MnP-type NiSi (space group Pnma) / DFT-PBE / longest distance from Ni to its first shell of neighbours: 2.710 Å
TlAsF6 (space group R-3, no. 148) / r²SCAN+rVV10 / electron effective mass: 0.88 electron masses
C3Si (space group P-4m2, no. 115) / DFT (r2SCAN) / density: 3.328 g/cm³ / mean distance to the nearest neighbour: 1.693 Å / lattice constant a: 2.797 Å / lattice constant c: 4.088 Å / mean distance from the C site to its 4 nearest neighbours: 1.708 Å
In3GaTe2Se2 (space group P3m1, no. 156), +2% uniaxial strain along [1-100] / r²SCAN+D4 / theoretical smallest direct gap: 0.512 eV
TaMo3S5Se3 (space group P3m1), +2% biaxial strain in the (0001) plane / PET-OMat-S+D3(BJ) (machine-learned potential) / volume: 19.2 Å³ per atom
HfSi (space group Cmmm, no. 65), started as Cmmm / DFT-PBE / lattice constant a: 3.890 Å / lattice constant b: 4.763 Å / lattice constant c: 3.811 Å / density: 9.716 g/cm³ / mean distance to the nearest neighbour: 2.723 Å / shortest distance from Hf to another atom: 2.723 Å; vs lab value: HfSi (FeB type, Pnma): density = 10.27 g/cm³
V2SSe3 (space group P3m1, no. 156), -1% biaxial strain in the (0001) plane / PBE+D3(BJ) / lattice constant a: 3.223 Å / lattice constant c: 12.21 Å / density: 5.610 g/cm³ / mean distance to the nearest neighbour: 2.427 Å / shortest distance from V to its first shell of neighbours: 2.338 Å / longest distance from V to its first shell of neighbours: 2.491 Å
VZn3 (space group Pm-3m, no. 221), -3% biaxial strain in the (001) plane / WC / lowest optical phonon at the zone centre (negative if imaginary): 187.5 cm⁻¹
ScPO4 (space group I-4, no. 82), +2.4% biaxial strain in the (001) plane / DFT-PBE / lowest optical phonon at the zone centre (negative if imaginary): 47.91 cm⁻¹
Fe3Si (space group Fm-3m, no. 225), on the lattice of Fe3Ga / DFT-PBEsol / magnetic moment: 1.30 μB per atom; vs lab value: unstrained Fe3Si (D0_3, Fm-3m): saturation moment per atom = 1.27 μB (6.5 K, bulk, prepared at 800 C)
Ta3VO10 (space group Pm, no. 6), +1.5% biaxial strain in the (100) plane, other dimensions held / DFT (r2SCAN) / energy relative to the unstrained cell: 9.285 meV/atom / mean in-plane stress, positive in tension: 7.137 GPa
Hf3Si3N8 (space group Imm2) / DFT-PBE / electron effective mass: 0.47 electron masses
Cd2HgF6 (space group P-3m1), +3% biaxial strain in the (0001) plane / DFT (r2SCAN) / lattice constant a: 3.972 Å / lattice constant c: 9.103 Å / density: 7.200 g/cm³ / mean distance to the nearest neighbour: 2.299 Å / shortest distance from Cd to its first shell of neighbours: 2.267 Å / longest distance from Cd to its first shell of neighbours: 2.400 Å
ZrTi2N3 (space group C2/m, no. 12), +2.4% biaxial strain in the (010) plane / DFT-PBEsol / density of states within about 0.4 eV of the Fermi level: 0.406 states/eV per atom / energy relative to the unstrained cell: 19.18 meV/atom / mean in-plane stress, positive in tension: 12.19 GPa
Ti2S3Te (space group P3m1, no. 156), -2% biaxial strain in the (0001) plane / DFT (LDA) / density of states within about 0.2 eV of the Fermi level: 0.725 states/eV per atom
GaIn2BN4 (space group Pm, no. 6) / GW (G₀W₀@PBE) / theoretical band gap: 1.00 eV
HfSnS4 (space group P3m1, no. 156), +1% biaxial strain in the (0001) plane / PBE+D3(BJ) / strain normal to the (0001) plane: -0.621 %
LuYO3 (space group P3m1, no. 156), at 10 GPa / PW91 / hole mass (harmonic mean over directions): 0.935 m_e
SnSi3CGe3 (space group Amm2, no. 38) / PET-OMat-S (machine-learned potential) / shear modulus (Hill average): 24.21 GPa / Young's modulus (Hill average): 64.87 GPa
L11 NiCu / DFT-PBEsol / density of states at the Fermi level: 0.787 states/eV per atom / mean Fermi velocity: 3.847 10⁵ m/s
GeSi3O8 (space group Immm, no. 71), +2.25% biaxial strain in the (001) plane / RPBE+D3 / theoretical smallest direct gap: 3.060 eV
Sr2TiSnO6 (space group P4/mmm, no. 123) / SevenNet-0 (machine-learned potential) / formation energy: -2.70 eV per atom
AuCl, 2D slab / DFT-PBE / lattice constant a: 6.138 Å
CdMgSn2O6 (space group R3), -1.2% biaxial strain in the (11-20) plane / r²SCAN+D3(BJ) / hole mass (harmonic mean over directions): 2.239 m_e